With ωB97M-V//ωB97X-D3(BJ), we obtain for the gas-phase dissociative ionization e⁻ + Cu(nacnac)(PF3) → Cu(nacnac)⁺ + PF3 + 2 e⁻ (nacnac: N,N'-dimethyl-2,4-pentanediiminato) (remark: not checked against measurements) a thermochemical threshold at 0 K of 7.83 eV.
With LAK + defect scattering theory, we obtain for Cl at a vacancy of Al near Al on Sc's site in ScAl (space group #221) (remark: not checked against measurements; may not be converged with the cell's size; may depend on the cell's size) a Δρ_0/c in the dilute limit of 49.4 μΩ cm per at.%.